Calculated properties

r2SCAN run on S at the Σ9 (221)[1-10] symmetric tilt grain boundary in fcc Ag, one solute atom per 0.76 nm² (remark: not checked against measurements) finished: free-surface segregation energy from a substitutional site in bulk Ag (negative if bound) (solute left where the cleavage finds it) = -1.13 eV